amorphous In-Ga-Zn-O (In:Ga:Zn = 1:3:2), O atom (bonded to 1 In, 1 Ga and 1 Zn; 3.10 Å from the defect) at interstitial H (charge -1; as H on metal; nearest metals Zn at 1.8 Å, In at 2.0 Å, Zn at 2.6 Å, Ga at 2.8 Å and Ga at 2.9 Å); HSE06 on r2SCAN geometries (remark: such values missed their lab check; a learned potential made the glass; usually not the lowest form at this charge); quadrupole coupling C_Q of ¹⁷O: 4.77 MHz